First-principles data

At the DFT (LDA) level, Eu2SnTiO6 (P4/mmm) (remark: doubtful) shows a density of states within about 0.2 eV of the Fermi energy of 0.455 states/eV per atom and an electron spin polarization in an energy window around EF of 85.92 %.
At the MS2 level, LiAg2As (Fm-3m) shows a density of states within about 0.2 eV of the Fermi energy of 0.134 states/eV per atom.